## SrCa(CO3)2 in Pmc21, N on O's site, site 4c at 0.21 0.49 0.04
r²SCAN with HSE06 band edges results
remark: further charges may be stable
PL band width W(300 K) for electron capture by the 0 state: 0.84 eV

## niobium oxide (Nb2O5) in P1, point defect V_O, Wyckoff position 1a (0.86, 0.31, 0.41)
r²SCAN with HSE06 band edges results
remark: further charges may be stable
emission bandwidth at 300 K for hole capture by a center of charge +1: 0.66 eV

## 4H-CSi, point defect Ge_C, 2b site (1/3, 2/3, 0.44)
HSE06 results
PL band width W(300 K) for electron capture by the +1 state: 0.40 eV

## GaAlTe3 in Cc, Te on Ga's site
r²SCAN+rVV10 with HSE06 band edges results
PL band width W(300 K) for electron capture by the 0 state: 0.33 eV

## Hf3N2O3 in Cm, point defect Hf_i
r²SCAN with HSE06 band edges results
emission bandwidth at 300 K for hole capture by a center of charge +3: 0.54 eV

## terbium tantalum oxide (TbTaO4) in C2/c, point defect Mg_Tb
r²SCAN with HSE06 band edges results
remark: further charges may be stable
PL band width W(300 K) for electron capture by the 0 state: 0.68 eV

## ferroelectric LiNbO3 in R3c, point defect H_i
r²SCAN with HSE06 band edges results
emission bandwidth at 300 K for hole capture by a center of charge 0: 0.60 eV

## silver cadmium gallium sulfide (AgCd2GaS4) in I-42m, point defect V_Ga
r²SCAN with HSE06 band edges results
remark: further charges may be stable
PL band width W(300 K) for electron capture by the 0 state: 0.25 eV